Crystal	Symmetry	Case	Method	Remark	Result
tetragonal Be4 Cd1 Te5	#82	-	r²SCAN with spin-orbit coupling	-	ΔSO (r2SCAN+SOC) 0.902 eV; valence-band-edge spin splitting calculated with r²SCAN 0.000 meV; r2SCAN k-linear spin-splitting coefficient at the VBM 0.11 eV Å; Rashba character of the spin texture around the valence band maximum in r²SCAN 0.00 %; proportion of spin along one axis at the top of the valence band (r2SCAN meta-GGA) 50 %
Ge2As2O7	P-1	-	HSE	-	cell volume per atom 18.2 Å3/atom
orthorhombic lithium metathiogermanate (Li₂GeS₃)	#36	-	r²SCAN	-	degree of flatness of the equilibrium particle shape 1.241; fractional area of the dominant set of symmetry-equivalent faces on the Wulff polyhedron 35 %; Wulff-averaged surface energy 0.38 J/m^2; formation energy of a 5-nanometer particle -0.964 eV/atom
hexagonal Al1 S1 V2	#194	spin-unpolarized	r²SCAN	-	enthalpy of formation -0.43 eV/atom
orthorhombic Ga1 Mn6 V5	#71	-	r²SCAN	58% if the elements aren't told apart	fractional area of the dominant set of symmetry-equivalent faces on the Wulff polyhedron 34 %
MgPt4Au	Cmmm	(131) surface	RPBE	-	energy of carbon adsorption with the revised Perdew–Burke–Ernzerhof (RPBE) functional 2.16 eV
Zr4AlN2	Cmcm	(130) surface	RPBE	-	RPBE adsorption energy of CO -2.265 eV
cubic Rh3 Si7	#229	(3 2 1) facet	r²SCAN	-	surface energy γ 1.31 J/m^2